formula  symmetry  case  method  remark  result
gas-phase dissociative ionization e⁻ + Pd(allyl)H → Pd(allyl) + H⁺ + 2 e⁻  -  -  CCSD(T)//ωB97X-D3(BJ)  not checked against measurements  thermochemical threshold E<sub>th</sub>(0 K) 16.48 eV
tetragonal HfO<sub>2</sub> in P42/nmc with Al at 12.5% and Si at 6.25% of the cation sites and O vacancies at 3.12% of the O sites for charge neutrality  -  stress-free, Hf<sub>26</sub>Al<sub>4</sub>Si<sub>2</sub>O<sub>62</sub> SQS supercell, one configuration  r²SCAN+rVV10  not checked against measurements; the tetragonal cell is distorted, and is tetragonal only on average  isotropic aggregate bulk modulus, (K<sub>V</sub> + K<sub>R</sub>)/2 179 GPa; G<sub>VRH</sub> 51 GPa
isolated neutral Rb–Tc atom pair  -  lowest electronic state obtained, classical binary collision, repulsive part of the potential only, energy in the centre-of-mass frame  scalar-relativistic LDA  not checked against measurements  momentum-transport cross section for collisions at 100 eV 4.71 Å²; momentum-transport cross section for collisions at 300 eV 3.02 Å²; momentum-transport cross section for collisions at 1000 eV 1.65 Å²; momentum-transport cross section for collisions at 3000 eV 0.860 Å²
Zr-doped wurtzite Zn<sub>0.67</sub>Mg<sub>0.33</sub>O with Zr on 2.08% of cation sites and charge-compensating vacancies on 2.08% of cation sites  -  stress-free, Zn<sub>30</sub>Mg<sub>16</sub>ZrO<sub>48</sub> SQS supercell, one configuration  LDA  the same calculation in r2SCAN+rVV10 missed its lab check  ε∞ (E ⊥ c) 3.98; high-frequency relative permittivity ε<sub>∞</sub> along c 4.08
isolated Cu adatom on Cu(100) with 0.25 ML of Sb substituted into the surface layer  -  -  r²SCAN+rVV10  this method missed its lab check on metal adatoms; the added element's arrangement is assumed; one such structure, met by chance  ΔE<sub>ads</sub> relative to the free atom, after incorporation into or rearrangement of the surface -3.769 eV
ZrO<sub>2</sub> with the monoclinic P21/c structure and dual cation substitution by Al (6.25%) and Ta (6.25%)  -  Zr<sub>28</sub>Al<sub>2</sub>Ta<sub>2</sub>O<sub>64</sub> SQS supercell, one configuration, matched to the polar phase's (001) plane at 0% biaxial strain, own lowest-energy orientation  r²SCAN+rVV10  -  effective coordination number of O 3.3; average bond length l<sub>av</sub> of O 2.119 Å
bare Ru(0001)  -  reaction Ru(dmpd)2 → C14H21Ru* + H* (by C-H scission; Ru(dmpd)2 = bis(2,4-dimethylpentadienyl)ruthenium) at a full inhibitor layer of aniline (bound by aniline → C6H6N* + ½ H2; 1.9 per nm²), less one molecule per cell,, 1.57 nm² cell  rev-vdW-DF2//r²SCAN+rVV10  not checked against measurements  energy of the transition state with respect to the separated reactants -1.98 eV; activation barrier from the adsorbed state 0.04 eV; change in transition-state energy on inhibition, inhibited minus uninhibited, most favourable site on each surface 0.97 eV; energy of the adsorbed products relative to the separated reactants -2.69 eV
amorphous InGaZnO4 (cooled at 270 K/ps)  -  O atom (bonded to 1 In and 2 Ga; 2.65 Å from the defect) at an O vacancy holding one H (charge +1; as H on metal; the missing O was bonded to 1 In, 1 Ga and 1 Zn; nearest metals Ga at 2.0 Å, In at 2.1 Å, Zn at 2.7 Å, In at 3.1 Å and Ga at 3.4 Å)  LAK on r²SCAN geometries  such values missed their lab check; a learned potential made the glass  nuclear quadrupole coupling constant C_Q of ¹⁷O 5.36 MHz
gaseous Al(allyl)3  -  name: tris(allyl)aluminium  ωB97M-V//ωB97X-D3(BJ)  not checked against measurements  VIE 8.28 eV; adiabatic ionisation energy to the rearranged cation 7.64 eV; EA_ad (rearranged anion structure) 0.27 eV; VDE of the rearranged anion 1.32 eV
HCl/Si(100) at a coverage of 5.1 HCl per nm², starting from the clean p(2×2) buckled-dimer surface  -  in-plane supercell area: 1.18 nm2  r²SCAN+rVV10  a rebuilt layer, which a real surface needn't reach  broken back-bond count per simulation cell 2
H-free amorphous silicon oxycarbide (9% C) with one extra In atom  -  Fermi energy at midgap  PBEsol on r²SCAN geometries  not checked against measurements; the glass is a bond-switching model  minimum-energy charge state q 1 e
monoclinic ZrO<sub>2</sub>  P2<sub>1</sub>/c, no. 14  Zr self-interstitial, defect charge of 0  r2SCAN  -  Bader partial charge q on one zirconium atom lying 4.5 Å from the defect center 2.65 e
second intermediate in the aqueous cleavage of the Sb-O bond of Sb(OH)2-OSb(OH)2 (a cluster model of the native oxide of a III-V compound of Sb) by HF2⁻  -  3 further explicit waters, etchant at 1 mol/L, associative path; at this point: adduct  ωB97M-V/SMD//B3LYP-D4  -  Wiberg bond index of the Sb–O bond to the leaving group 0.30; IAO partial charge of the central Sb 1.64 e; IAO-derived partial atomic charge on the O being displaced -0.88 e; Wiberg bond index (WBI) for the new Sb-F bond 0.43
W (110), bare  -  reaction Hf(MeCp)2Me(OMe) → Hf(MeCp)2(OMe)* + Me* (Hf(MeCp)2Me(OMe) = methoxo(methyl)bis(methylcyclopentadienyl)hafnium) at a full inhibitor layer of acetic acid (bound by AcOH → C2H3O2* + ½ H2; 7.4 per nm²), 1.48 nm² slab cell, gas phase at 10 Pa  transition-state theory on rev-vdW-DF2//r²SCAN+rVV10  not checked against measurements; from a constrained structure, not a true saddle; its electronic state is in doubt; the final products' energy is unknown; with estimated vibrations  log₁₀ of the net reaction rate per surface site (s⁻¹) at 150 °C, side reactions ignored -84.3; log₁₀ of the net reaction rate per surface site (s⁻¹) at 250 °C, side reactions ignored -69.2; log₁₀ of the net reaction rate per surface site (s⁻¹) at 350 °C, side reactions ignored -58.9
dissociative (e,2e) reaction of gas-phase ZnH(SiH<sub>3</sub>) leading to neutral Zn(SiH<sub>3</sub>) and the H⁺ ion  -  -  ωB97M-V//ωB97X-D3(BJ)  not checked against measurements  thermochemical threshold E<sub>th</sub>(0 K) 16.71 eV
a shorted capacitor of polar (Pca21) Hf0.5Zr0.5O2 (001) between Mo(110) electrodes  -  8 cation planes thick, ordered alloy, bcc Mo strained to fit the film, abrupt single-domain model, polarization counted from cubic fluorite, with Ti in place of all the outermost cations at its top interface, polarized away from the top interface, at the interface that the polarization points toward  r²SCAN+rVV10  not checked against measurements  interfacial separation (outermost film cations to first electrode plane) 2.56 Å; electrode rumpling (first atomic layer) 0.35 Å; net Bader charge on the half of the electrode adjacent to the interface 0.24 e/nm²; mean QTAIM charge of the outermost O atoms in the film -1.26 e; maximum protrusion of film oxygen beyond the film's outermost cations 1.10 Å